- dissociative attachment of a free electron to IrO(OH)2 (gas phase, products Ir(OH)2⁻ and O): PBE0-D3(BJ)//ωB97X-D3(BJ) (remark: not checked against measurements) E_th (thermochemical, 0 K) 2.97 eV
- gas-phase dissociative ionization e⁻ + NtBu → tBu + N⁺ + 2 e⁻, parent molecule: tert-butylnitrene: ωB97M-V//ωB97X-D3(BJ) (remark: not checked against measurements) E_th (thermochemical, 0 K) 17.64 eV
- gas-phase dissociative ionization e⁻ + GeMeCl3 → GeMeCl2⁺ + Cl + 2 e⁻: r2SCAN-D4//ωB97X-D3(BJ) (remark: not checked against measurements) E_th (thermochemical, 0 K) 11.69 eV
- the gas-phase dissociative ionization e⁻ + V(NH2) → V + NH2⁺ + 2 e⁻: CCSD(T)//ωB97X-D3(BJ) (remark: not checked against measurements; a ground state's spin is unsure) E_th (thermochemical, 0 K) 14.49 eV
- gas-phase ion-pair formation e⁻ + SiMe(OH)2 → Si(OH)2⁺ + CH3⁻ + e⁻: CCSD(T)//ωB97X-D3(BJ) (remark: not checked against measurements) E_th (thermochemical, 0 K) 10.76 eV
- gas-phase dissociative ionization e⁻ + acac → CH3CCHC(O)CH3 + O⁺ + 2 e⁻, parent molecule: the neutral radical of the acetylacetonato ligand: r2SCAN-D4//ωB97X-D3(BJ) (remark: not checked against measurements) E_th (thermochemical, 0 K) 19.16 eV
- gas-phase dissociative ionization e⁻ + HCOOMe → OCH3 + HCO⁺ + 2 e⁻, parent molecule: methyl formate: PBE0-D3(BJ)//ωB97X-D3(BJ) E_th (thermochemical, 0 K) 12.54 eV
- gas-phase dissociative ionization e⁻ + CF3COMe → CF3CO + CH3⁺ + 2 e⁻, parent molecule: 1,1,1-trifluoroacetone: PBE0-D3(BJ)//ωB97X-D3(BJ) E_th (thermochemical, 0 K) 13.75 eV
- the gas-phase dissociative ionization e⁻ + BH(NMe2) → BH + NMe2⁺ + 2 e⁻: r2SCAN-D4//ωB97X-D3(BJ) (remark: not checked against measurements; a ground state's spin is unsure; the ion is taken intact, though it has a lower isomer) E_th (thermochemical, 0 K) 13.56 eV
- dissociative attachment of a free electron to CHBrI2 (gas phase, products CBrI2⁻ and H): r2SCAN-D4//ωB97X-D3(BJ) (remark: not checked against measurements) E_th (thermochemical, 0 K) 1.29 eV
- dissociative attachment process e + MoFCl3 → Cl⁻ + MoFCl2 in the gas phase: B2GP-PLYP-D3(BJ)//ωB97X-D3(BJ) (remark: not checked against measurements) E_th (thermochemical, 0 K) -0.08 eV
- gas-phase dissociative electron attachment e⁻ + Si(OH)3(OMe) → Si(OH)3 + OCH3⁻: ωB97M-V//ωB97X-D3(BJ) (remark: not checked against measurements) E_th (thermochemical, 0 K) 3.86 eV
- gas-phase dissociative electron attachment e⁻ + Co(CO)(NO)(NCMe) → Co(NO)(NCMe)⁻ + CO, NCMe: acetonitrile: ωB97M-V//ωB97X-D3(BJ) (remark: not checked against measurements; spin-contaminated) E_th (thermochemical, 0 K) 0.20 eV
- gas-phase ion-pair formation e⁻ + Al(OEt)2 → Al(OEt)⁺ + OEt⁻ + e⁻: PBE0-D3(BJ)//ωB97X-D3(BJ) (remark: not checked against measurements) E_th (thermochemical, 0 K) 9.72 eV
- gas-phase dissociative ionization e⁻ + HfEt → Hf + C2H5⁺ + 2 e⁻: ωB97M-V//ωB97X-D3(BJ) (remark: not checked against measurements; an atom's spin-orbit lowering may be too small) E_th (thermochemical, 0 K) 10.70 eV
- AlCl⁻ + OH channel of dissociative attachment to AlCl(OH) in the gas phase: B2GP-PLYP-D3(BJ)//ωB97X-D3(BJ) (remark: not checked against measurements) E_th (thermochemical, 0 K) 3.33 eV